Simulation summary

With transition-state theory on ωB97M-V//r2SCAN+rVV10, we obtain for the ligand transfer F* + B(CH3)3 → CH3* + BF(CH3)2, which hands CH3 to a top Si atom (originally bonded to 3 O and 1 F) on amorphous SiO2 with 4.1 F per nm² (1.45 nm² cell) (remark: r2SCAN+rVV10 missed its lab check on barriers; one patch of a glass that a learned potential made; the surface is metastable, as it has a lower form) a log10 of the rate of crossing the barrier in s⁻¹ (from the gas at 1 Torr, per free site, 150 °C) of -19.4, a log10 of the rate of crossing the barrier in s⁻¹ (from the gas at 1 Torr, per free site, 250 °C) of -15.7, a log10 of the rate of crossing the barrier in s⁻¹ (from the gas at 1 Torr, per free site, 350 °C) of -13.2, a log10 of the rate constant of crossing the barrier in s⁻¹ (from the adsorbed state, 150 °C) of -12.8, a log10 of the rate constant of crossing the barrier in s⁻¹ (from the adsorbed state, 250 °C) of -8.2 and a log10 of the rate constant of crossing the barrier in s⁻¹ (from the adsorbed state, 350 °C) of -5.1. With transition-state theory on rev-vdW-DF2//r2SCAN+rVV10, we obtain for the reaction O-H* + SiBr4 → O-SiBr3* + HBr (first ligand exchange) on hydroxylated α-Al2O3(0001), with 15.3 bridging OH per nm² (1.37 nm² cell) (remark: r2SCAN+rVV10 missed its lab check on barriers) a log10 of the rate of crossing the barrier in s⁻¹ (from the gas at 1 Torr, per free site, 100 °C) of -5.5, a log10 of the rate of crossing the barrier in s⁻¹ (from the gas at 1 Torr, per free site, 200 °C) of -4.1, a log10 of the rate of crossing the barrier in s⁻¹ (from the gas at 1 Torr, per free site, 300 °C) of -3.2, a log10 of the rate of crossing the barrier in s⁻¹ (from the gas at 1 Torr, per free site, 400 °C) of -2.6, a log10 of the rate constant of crossing the barrier in s⁻¹ (from the adsorbed state, 100 °C) of 0.6 and a log10 of the rate constant of crossing the barrier in s⁻¹ (from the adsorbed state, 200 °C) of 3.1. Calculations on the reaction H(g) + SiH2Cl* → SiH2* + HCl(g) (abstraction by a radical) at a surface C atom on otherwise H-terminated diamond(001)-(2×1) surface (H on an adjacent C, 1.01 nm² surface cell) with transition-state theory on RPBE//r2SCAN+rVV10 (remark: r2SCAN+rVV10 missed its lab check on barriers) yield a log10 of the rate of crossing the barrier in s⁻¹ (from the gas at 1 Torr, per free site, 700 °C) of 3.2, a log10 of the rate of crossing the barrier in s⁻¹ (from the gas at 1 Torr, per free site, 900 °C) of 3.6 and a log10 of the rate of crossing the barrier in s⁻¹ (from the gas at 1 Torr, per free site, 1100 °C) of 3.9. Calculations on the reaction Si-H* + VOCl3 → Si-VOCl2* + HCl (ligand exchange on a hydrogen-ended surface) on Si(100)-(2×1), with one H on each dimer atom (1.18 nm² cell) with transition-state theory on HSE06-D3(BJ)//r2SCAN+rVV10 (remark: not checked against measurements) yield a log10 of the rate of crossing the barrier in s⁻¹ (from the gas at 1 Torr, per free site, 100 °C) of -8.5, a log10 of the rate of crossing the barrier in s⁻¹ (from the gas at 1 Torr, per free site, 200 °C) of -6.4, a log10 of the rate of crossing the barrier in s⁻¹ (from the gas at 1 Torr, per free site, 300 °C) of -5.0, a log10 of the rate of crossing the barrier in s⁻¹ (from the gas at 1 Torr, per free site, 400 °C) of -4.0, a log10 of the rate constant of crossing the barrier in s⁻¹ (from the adsorbed state, 100 °C) of -3.4 and a log10 of the rate constant of crossing the barrier in s⁻¹ (from the adsorbed state, 200 °C) of 0.0. Calculations on the reaction NH3(g) + H* → NH2* + H2(g) (exchange with a surface group; the molecule's H atom bonds to the surface group's H atom, and the rest of the molecule stays on the surface) at a surface In atom on otherwise clean InN(10-10) surface (1.61 nm² surface cell) with transition-state theory on RPBE//r2SCAN+rVV10 (remark: not checked against measurements; a lower path may exist) yield a log10 of the rate of crossing the barrier in s⁻¹ (from the gas at 1 Torr, per free site, 400 °C) of -1.6, a log10 of the rate of crossing the barrier in s⁻¹ (from the gas at 1 Torr, per free site, 550 °C) of -0.7, a log10 of the rate of crossing the barrier in s⁻¹ (from the gas at 1 Torr, per free site, 700 °C) of -0.1, a log10 of the rate constant of crossing the barrier in s⁻¹ (from the adsorbed state, 400 °C) of 2.8, a log10 of the rate constant of crossing the barrier in s⁻¹ (from the adsorbed state, 550 °C) of 4.8 and a log10 of the rate constant of crossing the barrier in s⁻¹ (from the adsorbed state, 700 °C) of 6.2. Calculations on the ligand transfer F* + B(CH3)3 → CH3* + BF(CH3)2, which hands CH3 to a top Zr atom (originally bonded to 6 F) on β-phase ZrF₄(-111) (1.80 nm² surface cell) with transition-state theory on ωB97M-V//r2SCAN+rVV10 (remark: r2SCAN+rVV10 missed its lab check on barriers; a lower path may exist; the products lie above the transition state) yield a log10 of the rate of crossing the barrier in s⁻¹ (from the gas at 1 Torr, per free site, 150 °C) of -8.7, a log10 of the rate of crossing the barrier in s⁻¹ (from the gas at 1 Torr, per free site, 250 °C) of -7.0, a log10 of the rate of crossing the barrier in s⁻¹ (from the gas at 1 Torr, per free site, 350 °C) of -5.9, a log10 of the rate constant of crossing the barrier in s⁻¹ (from the adsorbed state, 150 °C) of -1.2, a log10 of the rate constant of crossing the barrier in s⁻¹ (from the adsorbed state, 250 °C) of 1.0 and a log10 of the rate constant of crossing the barrier in s⁻¹ (from the adsorbed state, 350 °C) of 2.5. Calculations on the ligand transfer F* + In(CH3)3 → CH3* + InF(CH3)2, which hands CH3 to a top Si atom (originally bonded to 3 N and 1 F) on β-Si3N4(0001) with 6.0 F and 6.0 NH per nm² (1.50 nm² cell) with transition-state theory on ωB97M-V//r2SCAN+rVV10 (remark: r2SCAN+rVV10 missed its lab check on barriers; a higher saddle may lie on the way) yield a log10 of the rate of crossing the barrier in s⁻¹ (from the gas at 1 Torr, per free site, 150 °C) of -17.1, a log10 of the rate of crossing the barrier in s⁻¹ (from the gas at 1 Torr, per free site, 250 °C) of -14.1, a log10 of the rate of crossing the barrier in s⁻¹ (from the gas at 1 Torr, per free site, 350 °C) of -12.0, a log10 of the rate constant of crossing the barrier in s⁻¹ (from the adsorbed state, 150 °C) of -11.0, a log10 of the rate constant of crossing the barrier in s⁻¹ (from the adsorbed state, 250 °C) of -6.8 and a log10 of the rate constant of crossing the barrier in s⁻¹ (from the adsorbed state, 350 °C) of -4.0. Calculations on the reaction GeH4(g) + NH2* → NH(GeH3)* + H2(g) (exchange with a surface group; the two bonds swap partners) at a surface Ga atom on H-passivated GaN(0001), except at the reaction site (H-covered to 0.75 monolayer, next to an H-covered Ga, 1.05 nm² periodic surface cell) with transition-state theory on ωB97M-V//r2SCAN+rVV10 (remark: not checked against measurements; the surface rearranged as it relaxed) yield a log10 of the rate of crossing the barrier in s⁻¹ (from the gas at 1 Torr, per free site, 700 °C) of 1.7, a log10 of the rate of crossing the barrier in s⁻¹ (from the gas at 1 Torr, per free site, 900 °C) of 1.9, a log10 of the rate of crossing the barrier in s⁻¹ (from the gas at 1 Torr, per free site, 1100 °C) of 2.1, a log10 of the rate constant of crossing the barrier in s⁻¹ (from an intermediate, 700 °C) of 5.0, a log10 of the rate constant of crossing the barrier in s⁻¹ (from an intermediate, 900 °C) of 6.3 and a log10 of the rate constant of crossing the barrier in s⁻¹ (from an intermediate, 1100 °C) of 7.3.